Calculated properties

One Kr atom in non-crystalline Zr₂Al₂O₇ (single-cell bottleneck, center-to-nearest-atom distance 1.89 Å in the pristine glass, closest approach 2.47 Å between Kr and O) was studied in r2SCAN+rVV10 (remark: a learned potential made the glass; bonds of the glass change; a lower path may be missing), where its jump distance equals 0.7 Å, its largest net atomic displacement in the glass network on barrier crossing equals 2.4 Å, its ETS − E(shallower site) for that single hop at coarser settings equals 1.12 eV and its single-hop migration barrier from the deeper site (coarser settings) equals 1.46 eV. One He atom in amorphous Si₅₂N₅₆H₁₆ (a model of Si-rich SiN:H at 13 at.% H concentration) (at one cell's bottleneck, in a ring of 6 Si and 4 N atoms, centred 1.85 Å from the nearest atom of the undisturbed glass, closest contact He to N 2.12 Å) was studied in r2SCAN+rVV10 (remark: the glass is a bond-switching model), where its jump distance equals 6.1 Å, its largest net atomic displacement in the glass network on barrier crossing equals 0.1 Å, its ETS − E(shallower site) for that single hop at coarser settings equals 0.60 eV and its single-hop migration barrier from the deeper site (coarser settings) equals 0.80 eV.